Computed values

compound	space group	system	functional	result
rhombohedral Co3FeZr2	R-3m, rhombohedral	(02-21) surface	DFT-r2SCAN	surface energy 2.35 J/m²
pyrite-type zinc diselenide	Pa-3, cubic	-	derived from G₀W₀@HSE06	widening of HSE06's gap by G0W0 0.27 eV
monoclinic LaAs2 (lanthanum diarsenide)	P21/c, monoclinic	-	AMSET (on r2SCAN's bands)	mobility of electrons in the cell 139.7 cm²/(V s); mobility of holes in the cell 109.8 cm²/(V s)
MgZnO2	P3m1	-	DFT-HSE06	formation energy -2.13 eV per atom